First-principles data

A Ga atom (bonded to 5 O; to 6 O without the defect; 2.27 Å from the defect) at an O vacancy (charge +2; the missing O was bonded to 2 In and 2 Ga; nearest metals Ga at 2.0 Å, Ga at 2.3 Å, In at 2.5 Å, In at 2.5 Å and Ga at 3.0 Å) in amorphous InGaZnO4 quenched at 3 K/ps was studied in LAK on r²SCAN geometries (remark: such values missed their lab check; a learned potential made the glass), where its ⁷¹Ga C_Q equals 13.3 MHz.